Compound  Space group  Functional  Remark  Result
trigonal MgMnSbO₆  P-31c, no. 163  r2SCAN+U  -  stiffness coefficient c44 13.4 GPa; stiffness coefficient c15 -21.6 GPa
monoclinic Er₃Cu₄Sn₄  C2/m, no. 12  DFT-r2SCAN  -  stiffness coefficient c46 -0.3 GPa
monoclinic TaVSb₄  Cm, no. 8  DFT-r2SCAN  -  stiffness coefficient c13 28.3 GPa
triclinic CaZnFe(AsO₄)₂(O₂)  P-1, no. 2  r2SCAN+U  -  stiffness coefficient c34 0.4 GPa
cubic Nb₆InSb  Pm-3, no. 200  DFT-r2SCAN  -  stiffness coefficient c12 104 GPa
tetragonal V₂CrPd  P4/mmm, no. 123  DFT-r2SCAN  -  stiffness coefficient c44 59.3 GPa
tetragonal Y₄Cu₂AuSb₈  I-42m, no. 121  DFT-r2SCAN  -  stiffness coefficient c12 56.6 GPa; stiffness coefficient c44 22.9 GPa
hexagonal Mg₃Ru₂Ga₃  P-62m, no. 189  DFT-r2SCAN  -  stiffness coefficient c44 13.0 GPa
cubic EuPd₃B  Pm-3m, no. 221  DFT-r2SCAN  elastically unstable  stiffness coefficient c44 -7.1 GPa
Sr6Ga5  Immm  DFT-r2SCAN  -  stiffness coefficient c55 10.6 GPa
hexagonal Zr₃AuC₂  P6₃/mmc, no. 194  DFT-r2SCAN  -  stiffness coefficient c44 59.8 GPa
Rh5PtGa4  P4/mmm  DFT-r2SCAN  -  stiffness coefficient c11 305 GPa; stiffness coefficient c12 157 GPa; stiffness coefficient c13 182 GPa; stiffness coefficient c33 302 GPa; stiffness coefficient c44 97.2 GPa; stiffness coefficient c66 92.4 GPa
tetragonal Zr₂MnPt  P4/mmm, no. 123  DFT-r2SCAN  -  stiffness coefficient c66 35.7 GPa
tetragonal Sr₂CuZn₄Ga₃  P-4m2, no. 115  DFT-r2SCAN  -  stiffness coefficient c12 14.5 GPa; stiffness coefficient c44 16.9 GPa
monoclinic InBi₄  C2/m, no. 12  r2SCAN+rVV10  -  stiffness coefficient c44 2.6 GPa; stiffness coefficient c15 -1.0 GPa; stiffness coefficient c25 0.4 GPa
hexagonal WFeB₄  P-6m2, no. 187  DFT-r2SCAN  -  stiffness coefficient c13 25.3 GPa
monoclinic Ti₄Ir₂In₅  P2/m, no. 10  DFT-r2SCAN  -  stiffness coefficient c25 2.7 GPa
monoclinic Ti₂NiGe₂  C2/m, no. 12  DFT-r2SCAN  -  stiffness coefficient c15 2.7 GPa; stiffness coefficient c25 6.3 GPa; stiffness coefficient c35 6.9 GPa
monoclinic SrCu₃P₂  C2/m, no. 12  DFT-r2SCAN  -  stiffness coefficient c13 36.0 GPa; stiffness coefficient c33 101 GPa
monoclinic BaPt₂GeSb  P2₁/m, no. 11  DFT-r2SCAN  -  stiffness coefficient c12 54.6 GPa; stiffness coefficient c22 163 GPa
rhombohedral NiRh₂IrAl₄  R-3m, no. 166  DFT-r2SCAN  -  stiffness coefficient c44 79.7 GPa; stiffness coefficient c14 -30.1 GPa
orthorhombic V₅Mn  Cmmm, no. 65  DFT-r2SCAN  -  stiffness coefficient c13 55.3 GPa
monoclinic Ir₅In₂B₄  Cm, no. 8  DFT-r2SCAN  -  stiffness coefficient c46 0.0 GPa
rhombohedral Co₃In₄  R-3m, no. 166  DFT-r2SCAN  -  stiffness coefficient c12 56.7 GPa
monoclinic Ba₂AgZnN  P2₁/m, no. 11  r2SCAN+rVV10  -  stiffness coefficient c35 6.3 GPa
RhGa2Ge  Cmcm  DFT-r2SCAN  -  stiffness coefficient c66 15.6 GPa
ZnMn3O10  P1  r2SCAN+U+rVV10  -  stiffness coefficient c46 0.7 GPa; stiffness coefficient c56 -0.9 GPa
monoclinic Sr₂CaSn₆  C2/m, no. 12  DFT-r2SCAN  -  stiffness coefficient c46 -1.4 GPa
TiV2Mo2  Cmcm  DFT-r2SCAN  -  stiffness coefficient c44 16.1 GPa
orthorhombic BaCa₂IrO₅  Immm, no. 71  DFT-r2SCAN  -  stiffness coefficient c44 73.4 GPa; stiffness coefficient c55 71.8 GPa; stiffness coefficient c66 39.5 GPa
Nb9Te8  P1  DFT-r2SCAN  -  stiffness coefficient c14 7.1 GPa; stiffness coefficient c15 -3.7 GPa; stiffness coefficient c16 9.3 GPa
orthorhombic La₆ZnSi₂  Immm, no. 71  DFT-r2SCAN  -  stiffness coefficient c22 67.8 GPa